Simulation summary

Within r²SCAN+rVV10, a single CuInP2S6-type layer of CuInP2S6 (uniform polarization reversal at fixed lattice, starting with the dipole pointing up, s is the path length over all atoms) (remark: not checked against measurements) is found to have a height of the mobile cation above the layer's middle at s = 0.27 Å of 1.13 Å, a height of the mobile cation above the layer's middle at s = 0.56 Å of 0.87 Å, a height of the mobile cation above the layer's middle at s = 0.88 Å of 0.59 Å, a height of the mobile cation above the layer's middle at s = 1.14 Å of 0.36 Å, a height of the mobile cation above the layer's middle at s = 1.38 Å of 0.18 Å and a height of the mobile cation above the layer's middle at s = 1.79 Å of 0.00 Å.